DFT results

unsaturated bond on a Ga atom bonded to three As atoms, close to the interface of HfO$_2$ on GaAs(110), 1.0 Å into the GaAs from interface 1, the upper (110) face of GaAs against HfO2, total charge 0, reaction: Ga• + H2 → Ga-H + H | RPBE (remark: one path at one site in one model; not checked against measurements) | ΔE(∞), reactants and products each at infinite separation: 1.73 eV
three-coordinated Si defect (2 × N, 1 × O neighbors) near the interface of Si(001) with Si$_4$O$_5$N$_2$, 1.9 Å into the amorphous Si4O5N2 from interface 1, total charge 0, reaction: Si• + HF → Si-F + H | HISS (remark: one path at one site in one model; the bonds that change differ from those named; may include a change elsewhere in the stack; not checked against measurements) | ΔE(∞), reactants and products each at infinite separation: -0.89 eV
Si dangling bond back-bonded to two Si and one O near the Al$_2$O$_3$/Si(001) interface, 0.6 Å into the Si from interface 1, the upper (001) face of Si against Al2O3, total charge 0, reaction: Si• + HCl → Si-Cl + H | r2SCAN (remark: one path at one site in one model; not checked against measurements) | ΔE(∞), reactants and products each at infinite separation: 1.00 eV
threefold-coordinated Si atom bonded to two Si and one O, close to the interface of Al$_2$O$_3$/SiO$_2$ on Si(001), 0.5 Å into the Si from interface 1, the upper (001) face of Si against SiO2, total charge 0, reaction: Si• + H2 → Si-H + H | HISS (remark: one path at one site in one model; the same calculation in HSE06 missed its lab check) | ΔE(∞), reactants and products each at infinite separation: 0.82 eV
N dangling bond bonded to two Si, close to the interface of Si$_2$N$_2$O on (001) Si, 4.7 Å into the amorphous Si2N2O from interface 2, total charge 0, reaction: N• + H2 → N-H + H | HSE06 (remark: one path at one site in one model; not checked against measurements) | ΔE(∞), reactants and products each at infinite separation: -0.60 eV
Ge3≡Ge• dangling bond near the GeO$_2$/Ge(001) interface, 1.5 Å into the Ge from interface 2, total charge 0, reaction: Ge• + HCl → Ge-Cl + H | HSE06 (remark: one path at one site in one model; an end point may not be fully relaxed; not checked against measurements) | ΔE(∞), reactants and products each at infinite separation: 1.91 eV
silicon dangling bond with three oxygen back bonds near the interface between SiO$_2$ and Si(001) (model 3), 3.6 Å into the amorphous SiO2 from interface 2, total charge 0, reaction: Si• + HCl → Si-Cl + H | LC-ωPBE (remark: one path at one site in one model; not checked against measurements) | ΔE(∞), reactants and products each at infinite separation: -0.38 eV
C adatom dangling bond above a second-layer C, backed by three Si, near the SiO$_2$/4H-SiC interface on the polar faces, 0.5 Å into the amorphous SiO2 from interface 1, the Si face, (0001), of 4H-SiC against SiO2, total charge 0, reaction: C• + H2 → C-H + H | r2SCAN (remark: one path at one site in one model; the same calculation in HSE06 missed its lab check) | ΔE(∞), reactants and products each at infinite separation: 0.09 eV
N dangling bond (backed by two Si) near the interface of Si3N4 on GaN(1-100), 3.4 Å into the amorphous Si3N4 from interface 2, total charge 0, reaction: N• + H2 → N-H + H | LC-ωPBE (remark: one path at one site in one model; not checked against measurements) | ΔE(∞), reactants and products each at infinite separation: -0.45 eV
C dangling bond back-bonded to three Si atoms near the Al$_2$O$_3$/4H-SiC(0001) interface, 1.0 Å into the 4H-SiC from interface 2, the C face, (000-1), of 4H-SiC against Al2O3, total charge 0, reaction: C• + H2 → C-H + H | r2SCAN (remark: one path at one site in one model; an end point may not be fully relaxed; the same calculation in HSE06 missed its lab check) | ΔE(∞), reactants and products each at infinite separation: 0.51 eV
a Ga dangling bond (backed by three N) near the interface of SiO2 on the polar faces of GaN, 0.7 Å into the GaN from interface 1, the Ga face, (0001), of GaN against SiO2, total charge 0, reaction: Ga-H + HF → Ga-F + H2 | HSE06 (remark: one path at one site in one model; an end point may not be fully relaxed; not checked against measurements) | ΔE(∞), reactants and products each at infinite separation: -0.58 eV
SiO$_2$ on strained Si$_{0.75}$Ge$_{0.25}$(001), lattice-matched in-plane to Si, Si dangling bond (backed by two Si and one Ge, a centre of the Pb family) near the interface, 0.9 Å into the Si0.75Ge0.25 from interface 1, total charge 0, reaction: Si• + H2 → Si-H + H | RPBE (remark: one path at one site in one model; the same calculation in HSE06 missed its lab check) | ΔE(∞), reactants and products each at infinite separation: 1.33 eV